First-principles data

Crystal, System, Functional, Remark, Log10 of the rate constant of crossing the barrier in s⁻¹ (100 °C), Log10 of the rate constant of crossing the barrier in s⁻¹ (200 °C), Log10 of the rate constant of crossing the barrier in s⁻¹ (300 °C), Log10 of the rate constant of crossing the barrier in s⁻¹ (400 °C)
amorphous SiO₂ with 4.1 OH/nm², "reaction O-H* + O-VCl3* → (O)2VCl2* + HCl (later ligand exchange; following O-H* + VCl4 → O-VCl3* + HCl; the grafted V is bonded to one O and one OH of the surface), surface cell area 1.45 nm²", transition-state theory on RPBE//r²SCAN+rVV10, r2SCAN+rVV10 missed its lab check on barriers; one patch of a glass that a learned potential made, 3.4, 5.4, 6.6, 7.5